orthorhombic Ta2RuCo5 intermetallic (Cmmm), Ag on the Ru site, 1 in 4
functional: MS-B86bl
remark: doubtful: it includes the strain energy of another functional's geometry
substitution energy: 1.38 eV

CdHg6Te7 (Cm), Se substituting for Te (site 6 of 7), 1 in 21
functional: r2SCAN
substitution energy: -0.05 eV

hexagonal Ti4N2PSb (P-6m2), O on the P site, 1 in 4
functional: SevenNet-l3i5 (machine-learned potential)
remark: doubtful: it relaxed to a cell whose proportions differ from the given one's by over 8%
substitution energy: -2.13 eV

cubic trihafnium tetranitride, Pt on the Hf site, 1 in 12
functional: LDA
remark: doubtful: it includes the strain energy of another functional's geometry
substitution energy: 8.39 eV

ferroelectric lithium metaniobate, Se on the O site, 1 in 24
functional: PBEsol
remark: doubtful: the cell isn't fully relaxed
substitution energy: 5.18 eV

Sn5Ge5Si2 (Pm), C substituting for Ge (next to 2 Ge and 2 Sn), 1 in 10
functional: PET-OMAD-S (machine-learned potential)
substitution energy: 2.85 eV

LiHfPtAl (F-43m), Zn substituting for Al, 1 in 8
functional: PBEsol
substitution energy: 1.22 eV

cubic strontium aluminum niobate (Fm-3m), As on the Nb site, 1 in 4
functional: PBEsol
substitution energy: 5.54 eV

orthorhombic magnesium lanthanum tantalum nitride Mg2LaTaN4 (Pmn2_1), P on the N site (site 1 of 3), 1 in 16
functional: r2SCAN
substitution energy: 1.26 eV

rhombohedral ordered BaGa0.5Al0.5 (R3m), Cd on the Ga site, 1 in 7
functional: r2SCAN
substitution energy: 0.74 eV

MgZnO2 (P3m1), In substituting for Zn, 1 in 9
functional: r2SCAN+D3(BJ)
remark: doubtful: it includes the strain energy of another functional's geometry
substitution energy: 1.41 eV

inverse perovskite rubidium auride oxide, N on the O site, 1 in 7
functional: PBEsol
substitution energy: 5.01 eV

orthorhombic lanthanum copper oxide La2Cu2O5 (Pbam), Co on the Cu site, 1 in 8
functional: HSE06
remark: doubtful: it includes the strain energy of another functional's geometry
substitution energy: -5.94 eV

trigonal hafnium palladium telluride HfPdTe4 (P-3m1), I on the Te site (next to 3 Pd), 1 in 16
functional: HSE06
remark: doubtful: it includes the strain energy of another functional's geometry
substitution energy: 0.37 eV

In2Si2O7 (Fd-3m), Hg substituting for In, 1 in 8
functional: MACE-MPA-0 (machine-learned potential)
substitution energy: 3.87 eV

hexagonal BaSr4InAl5 intermetallic (P-6m2), Mg on the Al site (3-fold site), 1 in 20
functional: LDA
remark: doubtful: it includes the strain energy of another functional's geometry
substitution energy: 0.58 eV